Calculated properties

compound & space group & system & functional & result & measured \\
\hline
wadsleyite (magnesium orthosilicate) & Imma & at 5 GPa & r2SCANh & absorption edge at α = 10 μm⁻¹ 8.183 eV; optical reflectivity at a wavelength of 589 nm 5.827 %; index of refraction at 589 nm 1.636; Im(ñ) at 589 nm 0.000; index of refraction at 193 nm 1.789; Im(ñ) at 193 nm 0.000 & Mg2SiO4 (β, Imma) at ambient pressure: refractive index = 1.702 (polycrystal, at 589 nm, mean index, very fine-grained pseudo-isotropic sample) \\
chalcopyrite magnesium silicon phosphide & - & -0.5% uniaxial strain along [100] & DD-PBE0 & absorption edge at α = 10 μm⁻¹ 3.367 eV; optical reflectivity at a wavelength of 589 nm 25.50 %; index of refraction at 589 nm 3.040; Im(ñ) at 589 nm 0.000; index of refraction at 193 nm 1.911; Im(ñ) at 193 nm 2.658 & - \\
AgSnTlS3 & Cmcm & +0.8% biaxial strain in the (001) plane & HSE06 hybrid DFT & absorption edge at α = 10 μm⁻¹ 2.118 eV; optical reflectivity at a wavelength of 589 nm 34.12 %; index of refraction at 589 nm 3.750; index of refraction at 193 nm 1.526; Im(ñ) at 193 nm 1.905 & - \\
Pb4GaTaO8 & Cmmm & on the lattice of Ba4GaTaO8 & HSE06 hybrid DFT & absorption edge at α = 10 μm⁻¹ 3.510 eV; optical reflectivity at a wavelength of 589 nm 20.11 %; index of refraction at 589 nm 2.626; Im(ñ) at 589 nm 0.000; index of refraction at 193 nm 2.604; Im(ñ) at 193 nm 1.884 & - \\
CaGeC2O6 & R-3 & - & HSE06 hybrid DFT & absorption edge at α = 10 μm⁻¹ 4.967 eV; optical reflectivity at a wavelength of 589 nm 9.150 %; index of refraction at 589 nm 1.867; Im(ñ) at 589 nm 0.000; index of refraction at 193 nm 2.107; Im(ñ) at 193 nm 0.458 & - \\
SNF & P-421c & - & GW (G0W0@r2SCAN) & absorption edge at α = 10 μm⁻¹ 6.610 eV; optical reflectivity at a wavelength of 589 nm 7.775 %; index of refraction at 589 nm 1.773; Im(ñ) at 589 nm 0.000; index of refraction at 193 nm 2.326; Im(ñ) at 193 nm 0.066 & - \\
Hf4Pt4TlInSb2 & I-4 & - & HSE06 hybrid DFT & absorption edge at α = 10 μm⁻¹ 2.159 eV; optical reflectivity at a wavelength of 589 nm 42.49 %; index of refraction at 589 nm 4.712; Im(ñ) at 589 nm 0.382; index of refraction at 193 nm 2.199; Im(ñ) at 193 nm 1.960 & - \\
Ti2PtNiSi2 & R3m & -1.2% uniaxial strain along [11-20] & DFT (PBEsol) & absorption edge at α = 10 μm⁻¹ 1.472 eV; optical reflectivity at a wavelength of 589 nm 57.75 %; index of refraction at 589 nm 5.509; Im(ñ) at 589 nm 3.129; index of refraction at 193 nm 1.750; Im(ñ) at 193 nm 2.515 & - \\
Ga3AlN2P2 & Pm & - & HSE06 hybrid DFT & absorption edge at α = 10 μm⁻¹ 3.278 eV; optical reflectivity at a wavelength of 589 nm 23.85 %; index of refraction at 589 nm 2.909; Im(ñ) at 589 nm 0.029; index of refraction at 193 nm 2.930; Im(ñ) at 193 nm 2.627 & - \\
LiAgC2N2 & R-3m & - & RS-DDH & absorption edge at α = 10 μm⁻¹ 3.953 eV; optical reflectivity at a wavelength of 589 nm 10.29 %; index of refraction at 589 nm 1.944; Im(ñ) at 589 nm 0.000; index of refraction at 193 nm 1.955; Im(ñ) at 193 nm 0.256 & - \\
YScC3N6 & Cm & - & DD-PBE0 & absorption edge at α = 10 μm⁻¹ 4.539 eV; optical reflectivity at a wavelength of 589 nm 13.94 %; index of refraction at 589 nm 2.192; Im(ñ) at 589 nm 0.000; index of refraction at 193 nm 2.396; Im(ñ) at 193 nm 1.319 & - \\
Mg2AsN3 & Cmc21 & +2.25% shear strain between [100] and [001] & HSE06 hybrid DFT & absorption edge at α = 10 μm⁻¹ 5.500 eV; optical reflectivity at a wavelength of 589 nm 11.86 %; index of refraction at 589 nm 2.050; Im(ñ) at 589 nm 0.000; index of refraction at 193 nm 2.636; Im(ñ) at 193 nm 0.616 & - \\